Computed values

LAK on r2SCAN geometries predicts that an O atom (bonded to 2 Ga and 2 Zn; 3.15 Å from the defect) at an O vacancy (charge 0; the missing O was bonded to 2 In, 1 Ga and 1 Zn; nearest metals Ga at 1.5 Å, Zn at 1.8 Å, In at 2.0 Å, In at 2.5 Å and Zn at 3.3 Å) in amorphous InGaZnO4 (cooled at 3 K/ps) (remark: such values missed their lab check; a learned potential made the glass) has a quadrupole coupling C_Q of ¹⁷O of 2.98 MHz.